DFT results

## C17H16ClN2O2P (space group P-1)
r2SCAN+rVV10 results
nearest-neighbour H–N distance: 1.02 Å
nearest-neighbour C–H distance: 1.08 Å
nearest-neighbour C–N distance: 1.32 Å
C–C nearest-neighbor distance: 1.37 Å
nearest-neighbour P–O distance: 1.51 Å
nearest-neighbour C–Cl distance: 1.72 Å